[DFT (PBEsol)] Mn4WIn3 in P4/mmm: electronic DOS in a window of about ±0.2 eV centered on the Fermi energy = 0.874 states/eV per atom, near-EF spin polarization = -50.89 %, max. atomic spin moment ms = 2.850 Bohr magnetons
[r2SCAN meta-GGA] Ti3MoRu3Co in P4mm (remark: doubtful): local orbital moment on the most magnetic species = 0.057 Bohr magnetons
[vdW-DF3-opt2] W2Mo2STe7 in P3m1 (remark: doubtful: it includes the strain energy of another functional's geometry): ΔHf = -0.21 eV atom⁻¹
[MS-PBEl] Pb3Sn2O7 in R-3c (remark: doubtful: it includes the strain energy of another functional's geometry): ΔHf = -1.14 eV atom⁻¹
[GW (G₀W₀@r2SCAN)] SO2 in Aea2, at 0.5 GPa: calculated minimum direct band gap = 7.413 eV
[optPBE-vdW] Rb2HgSe2 in C2/m, on the lattice of Cs2HgSe2 (remark: doubtful: a control may not isolate what it is meant to, or may not be quite as described): conduction-band effective mass = 0.35 m_e
[DFT (PBEsol)] NiGaSe2 in Fdd2: electronic DOS in a window of about ±0.4 eV centered on the Fermi energy = 0.667 states/eV per atom
[HSE06 hybrid DFT] Pb2HgS2Cl2 in C2/m, +1% biaxial strain in the (001) plane: V/N = 32.4 Å3/atom